Calculated properties

| crystal | space group | functional | result |
|---|---|---|---|
| hexagonal NiCu | P-6m2 | AM05 | density of states within about 0.2 eV of the Fermi level 0.880 states/eV per atom; mean Fermi velocity 3.321 10⁵ m/s |
| monoclinic Al$_5$N$_2$AsSb$_2$ | Cm | HSE06 | density of states within about 0.2 eV of the Fermi level 0.088 states/eV per atom |